DFT results

formula, space group, system, theory, remark, result
gaseous FeI2, -, name: iron diiodide, ωB97M-V without VV10//ωB97X-D3(BJ), not checked against measurements, rotationally averaged electronic polarisability in the static limit 15.0 Å3
amorphous In-Ga-Zn-O (In:Ga:Zn = 3:1:1), -, "O atom (bonded to 2 In and 2 Zn; 2.68 Å from the defect) at an O vacancy holding two H (charge +2; as one H on metal and a hydroxyl; the missing O was bonded to 1 In and 3 Zn; nearest metals In at 2.0 Å, Zn at 2.1 Å, Zn at 2.3 Å, Zn at 2.8 Å and Zn at 3.1 Å)", r2SCAN, "not checked against measurements; a learned potential made the glass; without the cell's charged background, about 0.2 eV higher per unit of positive charge; with the core hole its sign may differ", O 1s XPS binding energy shift (initial-state approximation) referenced to the mean of all O sites in the defect-free film 0.25 eV; initial-state ΔBE(O 1s) vs. the same atom without the defect 0.45 eV
amorphous HfO2 with 6.7×10¹⁴ OH/cm², -, "reaction O-[C6H11]* + MoO2Cl2 → O-MoOCl2(O[C6H11])* at a full inhibitor layer of 3-hexyne (bound by hexyne + H* → C6H11*; 2.5 per nm²), 1.19 nm² slab cell, gas phase at 10 Pa", transition-state theory on optB88-vdW//r²SCAN+rVV10, "not checked against measurements; from a constrained structure, not a true saddle; one patch of a glass that a learned potential made; with estimated vibrations", "log10 of the first-order rate constant for reaction of the adsorbed species, in s⁻¹, at 400 °C 2.1"
CH3F adsorbed on the clean Ir(111) surface, -, "not dissociated, surface concentration 0.98E14 cm-2", rev-vdW-DF2, the same calculation in r2SCAN+rVV10 missed its lab check, "energy of adsorption, negative when adsorption is favorable -0.23 eV"
amorphous-phase InGaZnO4, -, "In atom (bonded to 5 O; to 6 O without the defect; 2.94 Å from the defect) at interstitial H (charge -1; as a hydroxyl; nearest metals Ga at 2.2 Å, Zn at 2.4 Å, Ga at 2.4 Å, In at 2.9 Å and Ga at 3.0 Å)", LAK on r²SCAN geometries, "such values missed their lab check, which had only other elements; a learned potential made the glass; metals trap two of the electrons, and in HSE06 such forms are almost never as stable as charge +1; includes a lasting rearrangement of the glass", ¹¹⁵In quadrupolar coupling constant C_Q -184 MHz
BMe3 adsorbed on bare α-Al2O3(0001), -, "coverage 0.73 per nm², intact", r²SCAN+rVV10, not checked against measurements, "energy of adsorption, negative when adsorption is favorable -0.92 eV"
beta-Si3N4, #176, "Ti_Si, net spin moment: 1 μB for charge -1, 2 μB for charge -2", HISS, such values missed their lab check, "E_abs for electron photoemission to the conduction band from q = -2 (vertical) 1.58 eV; Eem for hole capture at q = -2 (vertical, if radiative) 5.04 eV"
gaseous Ru(C2H4)(CO)4⁻, -, "doublet, anion of: tetracarbonyl(ethylene)ruthenium", ωB97X-D3(BJ), -, Hirshfeld charge on Ru 0.22 e; Hirshfeld fragment charge q(C2H4) -0.35 e; minimum Hirshfeld charge on a single CO ligand -0.34 e; Hirshfeld charge of the most positive CO ligand -0.18 e; net Hirshfeld spin population at the Ru site 0.22; Hirshfeld spin population on the ethylene ligand 0.06